DFT results

CO<sub>2</sub> at Al-terminated ZrAl<sub>3</sub>(110) (D0₂₃ phase) / detailed balance with unit sticking on rev-vdW-DF2 (remark: this method missed its lab check on binding energies) / log10 k<sub>des</sub>(200 °C) in s⁻¹: 5.7 / log10 k<sub>des</sub>(300 °C) in s⁻¹: 7.5 / log10 k<sub>des</sub>(400 °C) in s⁻¹: 8.8